Simulation summary

## Zr2Co6C (Fm-3m, #225)
r2SCAN results
enthalpy of formation: -0.15 eV per atom

## CaIn5O8 (R-3m, #166)
r2SCAN results
enthalpy of formation: -1.94 eV per atom

## Ta2Al4C5 (R-3m, #166)
r2SCAN results
enthalpy of formation: -0.35 eV per atom

## Fe5Ni2 (I4/mmm)
r2SCAN results
enthalpy of formation: -0.03 eV per atom

## Nb3Sb2Te5 (I-43m)
r2SCAN results
enthalpy of formation: -0.46 eV per atom

## SrZn2Sb2 (P-3m1, #164)
vdW-DF-cx results
enthalpy of formation: -0.48 eV per atom

## Sr3TaAs3O (Pnma, #62)
r²SCAN+rVV10 results
enthalpy of formation: -1.69 eV per atom

## InGa3Se4 (P63mc)
r²SCAN+rVV10 results
enthalpy of formation: -0.65 eV per atom

## scheelite-type RbTcO4 (I41/a)
r2SCAN results
enthalpy of formation: -1.85 eV per atom

## Sc3Ti5N8 (R-3m, #166)
PBEsol results
enthalpy of formation: -1.98 eV per atom

## CuGaTeO6 (P4_2nm, #102)
r²SCAN+U results
enthalpy of formation: -1.27 eV per atom

## Ba2SnBi2 (Immm, #71)
r²SCAN+rVV10 results
enthalpy of formation: -0.87 eV per atom

## SrAg2Au4 (I4/mmm, #139)
r2SCAN results
enthalpy of formation: -0.39 eV per atom

## KNOF2 (Pnma)
r²SCAN+rVV10 results
enthalpy of formation: -1.51 eV per atom

## BaCu2SiS4 (I-42m, #121)
r²SCAN+rVV10 results
enthalpy of formation: -1.05 eV per atom

## Ga5GeAs3Te (P1, #1)
r²SCAN+rVV10 results
enthalpy of formation: -0.34 eV per atom

## Hf5Ge3N (P63/mcm)
r2SCAN results
enthalpy of formation: -1.06 eV per atom

## YCuS2 (P6_3/mmc, #194)
r2SCAN results
enthalpy of formation: -1.52 eV per atom

## Y2Ir2Zn (Immm, #71)
r2SCAN results
enthalpy of formation: -0.84 eV per atom

## Y2Os3B5 (C2, #5)
r2SCAN results
enthalpy of formation: -0.57 eV per atom

## L12 TiCo3 (Pm-3m)
r2SCAN results
enthalpy of formation: -0.16 eV per atom

## Zn2GeSe4 (I-42m, #121)
r2SCAN results
enthalpy of formation: -0.61 eV per atom

## CsBe4P3 (P4/mmm, #123)
r²SCAN+rVV10 results
enthalpy of formation: -0.47 eV per atom

## Ba4MgSi2N6 (Fddd)
r2SCAN results
enthalpy of formation: -1.15 eV per atom

## V2Si (Pnma, #62)
r2SCAN results
enthalpy of formation: -0.54 eV per atom

## Y5BiP4 (R-3m, #166)
r²SCAN+rVV10 results
enthalpy of formation: -1.72 eV per atom

## Mg2HgTe3 (Cc, #9)
r²SCAN+rVV10 results
enthalpy of formation: -0.73 eV per atom

## monoclinic Y2WO6
r2SCAN results
enthalpy of formation: -3.32 eV per atom
measured: formation enthalpy -2929 kJ/mol, or -3.373 eV/atom

## Ba5Ag6 (Cmmm, #65)
r2SCAN results
enthalpy of formation: -0.26 eV per atom

## Pd6Au3In (P21/m)
r2SCAN results
enthalpy of formation: -0.24 eV per atom

## TbWFe11 (Imm2)
r2SCAN results
enthalpy of formation: 0.05 eV per atom

## Ca2Au3In4Si2 (Cmmm, #65)
r2SCAN results
enthalpy of formation: -0.50 eV per atom